First-principles data

compound & space group & system & theory & mean atomic volume [Å^3/atom] \\
\hline
2H-SnS2 & P-3m1 & - & LDA & 21.8 \\
GeSi3 & I-42d, no. 122 & - & r²SCAN & 20.7 \\
FeCo2Si & Fm-3m & - & MACE-MPA-0 (machine-learned potential) & 11.1 \\
Ca2AgMg & P21/m & - & PET-MAD-S 1.6 (machine-learned potential) & 29.1 \\
RuAl2 & Pnma, no. 62 & - & PET-MAD-S 1.6 (machine-learned potential) & 13.8 \\
CoFeAl4 & P4/mmm, no. 123 & - & PET-OMat-S (machine-learned potential) & 12.9 \\
Ru2BC & P-6m2, no. 187 & 2/2 superlattice & MACE-MPA-0 (machine-learned potential) & 9.9 \\
WPt2 & Immm & - & PBEsol & 15.0 \\
HfFeIrGa & F-43m, no. 216 & - & r²SCAN & 14.5 \\
CaPbCu4O6 & P21/m, no. 11 & 2/2 superlattice & SevenNet-l3i5 (machine-learned potential) & 13.5 \\
Al2SbAs & Cmmm, no. 65 & 1/1 superlattice & r²SCAN & 27.3 \\
InGa2P2Sb & Imm2, no. 44 & - & r²SCAN & 24.5 \\